DFT results

Task: estimate the OFR2 result for BaSrSn2Zn2Sb4 (Cm) (remark: doubtful: it includes the strain energy of another functional's geometry).
Answer: formation energy referenced to the Cmc21 phases of BaSnZnSb2 and SrSnZnSb2 2.975 meV/atom